HSE06 on r²SCAN geometries run on amorphous InGaZnO4 of low density (4.75 g/cm³), In atom (bonded to 5 O; 3.86 Å from the defect) at interstitial H (charge -1; as a hydroxyl; nearest metals Ga at 2.3 Å, Zn at 2.4 Å, In at 2.6 Å, Zn at 2.9 Å and In at 3.0 Å) (remark: such values missed their lab check, which had only other elements; a learned potential made the glass; metals trap two of the electrons, and in HSE06 such forms are almost never as stable as charge +1; the sign means little, as η is near 1) finished: indium-115 quadrupolar coupling C_Q = 210 MHz
r²SCAN+rVV10 run on bare AlAs(110), reaction AsH2C(CH3)3(g) → AsHC(CH3)3* + H* (dissociative adsorption; AsHC(CH3)3 goes to the Al atom and H to the As atom) at two bonded surface atoms (bare Al and bare As), A = 1.36 nm² per surface cell finished: transition-state interatomic distance of the As–Al bond made in the reaction = 2.47 Å, transition-state interatomic distance of the H–As bond made in the reaction = 1.75 Å, transition-state interatomic distance of the As–H bond broken in the reaction = 1.90 Å, νi(TS), lower bound = 649 cm-1
RPBE//rev-vdW-DF2 run on CpH adsorbed on Si-terminated PtSi(011) (axes b < a < c) (remark: the same calculation in rev-vdW-DF2 missed its lab check) finished: adsorption energy ΔE_ads (exothermic negative) = -1.18 eV, formation energy relative to CH4(g) and H2(g) = 5.32 eV
RPBE run on GB diffusion of N in bcc Mo (along the Σ5(310)[001] STGB) (remark: the same calculation in r2SCAN missed its lab check) finished: E(substitutional N) − E(most stable N state there) = 1.85 eV, energy of N in the interstitial position above its ground-state configuration there = 0.00 eV
RPBE run on Cu substituting for Al at the Σ5 (310)[001] symmetric tilt grain boundary in CsCl-type RuAl, one solute atom per 0.84 nm² (remark: not checked against measurements) finished: effect of solute on work of separation, per solute atom, Rice-Wang (positive = cohesion-enhancing, negative = embrittling), without solute rearrangement to other surface sites = 0.21 eV
LAK run on Laves phase Bi2Cs (space group Fd-3m, no. 227), crystal structure from r2SCAN (remark: without dispersion, so weakly bound layers or chains may lie too far apart) finished: ρ₀λ product (constant mean free path approximation) = 15.2 ×10⁻¹⁶ Ω m²
binary-encounter-Bethe (BEB) theory on Hartree-Fock orbitals with an ωB97M-V threshold run on gaseous FeBr, name: iron monobromide (remark: not checked against measurements; Hartree-Fock's electronic state may differ from DFT's; a ground state's spin is unsure) finished: electron collisional ionisation rate coefficient in a Maxwellian plasma with kT_e = 2 eV = 6e-16 m³/s, electron collisional ionisation rate coefficient in a Maxwellian plasma with kT_e = 3 eV = 3.6e-15 m³/s, electron collisional ionisation rate coefficient in a Maxwellian plasma with kT_e = 5 eV = 1.8e-14 m³/s, electron collisional ionisation rate coefficient in a Maxwellian plasma with kT_e = 10 eV = 7.3e-14 m³/s
DFT-HSE06 run on zincblende AlP, point defect C_i finished: nearest-neighbour C–P distance, charge state +2 = 1.62 Å, nearest-neighbour C–P distance, charge state +1 = 1.65 Å, nearest-neighbour C–P distance, charge state 0 = 1.70 Å, nearest-neighbour C–P distance, charge state -1 = 1.77 Å, nearest-neighbour C–P distance, charge state -2 = 1.86 Å
DFT-HSE06 run on V_O near the a-HfO2/a-In2O3 interface, 5.4 Å into the a-HfO2 from interface 1 (remark: one site in one model; shallow levels aren't counted; a nearby site is lower; a lower state of another sort isn't counted; a lower structure may be missing) finished: most stable charge state over the full EF range of the a-In2O3 bandgap = 2 e
DFT-HSE06 run on self-trapped holes (a peroxide at charge +2) in amorphous In-Ga-Zn oxide (In:Ga:Zn = 2:1:1), on atoms within a few Å of an O site at the top of the valence band, originally bonded to Ga at 1.84 Å, Zn at 1.87 Å, Zn at 1.89 Å, Fermi level at the conduction band minimum, against the perfect film (remark: a learned potential made the glass; not checked against measurements, and a related check on crystals missed; one site in one model) finished: energy of formation for charge state +2 = 2.55 eV
r²SCAN with HSE06 band edges run on cubic BN, point defect Si_i (remark: a lower state may be missing; the guest may have taken a host atom's site) finished: lowest thermodynamically stable charge state = 0.00 e
transition-state theory on rev-vdW-DF2//r²SCAN+rVV10 run on low-cristobalite SiO2(101) with 4.9 single silanol groups per square nanometre, reaction O-H* + Hf(MeCp)2Me(OMe) → O-Hf(MeCp)2(OMe)* + CH4 (first ligand exchange), A = 1.63 nm² per surface cell (remark: r2SCAN+rVV10 missed its lab check on barriers; a higher saddle may lie on the way) finished: lg(k/s⁻¹), adsorbed state → TS, at 100 °C = 1.5, lg(k/s⁻¹), adsorbed state → TS, at 200 °C = 3.9, lg(k/s⁻¹), adsorbed state → TS, at 300 °C = 5.4, lg(k/s⁻¹), adsorbed state → TS, at 400 °C = 6.5
DFT-PBEsol run on CTa (space group Fm-3m, no. 225), randomly distributed Ta vacancies, 6% of Ta sites, equivalent to 2.9 per 100 total lattice sites finished: theoretical density = 13.9 g/cm^3, (V − V_perfect)/V_perfect at equal number of lattice sites (uncertainty ≥ 0.5 pp) = -0.7 %
DFT-HSE06 run on Si monovacancy near the interface between Si3N4 and Si(001), 5.5 Å into the Si from interface 2, at a site bonded to 4 Si (remark: one site in one model) finished: net spin magnetic moment in charge state 0 = 0.00 μB, smallest Si-Si interatomic distance across the vacant site (charge state 0) = 2.65 Å
B2GP-PLYP-D3(BJ)//ωB97X-D3(BJ) run on gas-phase dissociative ionization e⁻ + AlBr3(PMe3) → AlBr2(PMe3) + Br⁺ + 2 e⁻ (remark: not checked against measurements) finished: thermochemical threshold Eth(0 K) = 16.21 eV
DD-PBE0 on HSE06 geometries run on m-HfO2, point defect N_O, charge state 0, total spin 1/2, O site with CN = 3 (avg. O–Hf 2.08 Å), point group ≈ C1 (remark: this charge is never the stable one) finished: summed spin population Σρ(Hf) = 0.00 electrons, summed spin population Σρ(N) = 0.84 electrons, summed spin population Σρ(O) = 0.16 electrons
RPBE//rev-vdW-DF2 run on BHN(CH3)2 adsorbed on W(110) (remark: the same calculation in rev-vdW-DF2 missed its lab check) finished: E_f (vs. BH3(g), NH3(g), CH4(g), H2(g)) = -0.36 eV
RPBE//rev-vdW-DF2 run on Al-terminated NiAl(100) with an adlayer of NH, in-plane cell area 1.0 nm² (remark: not checked against measurements; the surface itself rearranges; lies above a mixture of thinner and denser layers in rev-vdW-DF2) finished: mean reaction energy per adsorbate for forming the adlayer from NH3(g) and H2(g), at 4.0 nm⁻² = -0.80 eV
r²SCAN+rVV10 run on wurtzite Al0.75Sc0.25N with Zn on 8.33% of the cation sites and Hf on 8.33% of the cation sites, stress-free, one quasi-random Al28Sc12Hf4Zn4N48 cell (remark: this method missed its lab check) finished: electronic dielectric constant in the basal plane = 5.19, out-of-plane optical dielectric constant (parallel to c) = 5.48
a collision-limit estimate on PBE0-D3(BJ) run on gas-phase reaction TaEtF4 → TaEtF3 + F (remark: not checked against measurements) finished: log₁₀ of the upper-bound high-pressure-limit rate coefficient in s⁻¹ at 200 °C = -46.1, log₁₀ of the upper-bound high-pressure-limit rate coefficient in s⁻¹ at 300 °C = -35.0, log₁₀ of the upper-bound high-pressure-limit rate coefficient in s⁻¹ at 400 °C = -27.2
HISS run on α-Al2O3, point defect Rh_Al, spin magnetic moments of 1 and 0 μB in charge states +1 and 0, respectively finished: configuration-coordinate difference ΔQ between the q = +1 and q = 0 equilibrium geometries = 0.84 amu^½ Å, maximum atomic displacement between charge states +1 and 0 = 0.06 Å
rev-vdW-DF2 run on PH2 on Ni-terminated δ-Ni2Si(100), axes b < a < c (remark: this method missed its lab check) finished: formation energy relative to PH3(g) and H2(g) = -1.66 eV
ωB97X-D3(BJ) run on gaseous Pt(C2H5)(acac), acac: acetylacetonate (remark: a species has a lower, rearranged form) finished: electric dipole moment = 0.42 D
rev-vdW-DF2 run on lone niobium adatom on suspended monolayer 1H-TaS2 with a tantalum monovacancy, landing site, 47 atoms in the sheet supercell finished: work function on the adatom side of the sheet = 6.12 eV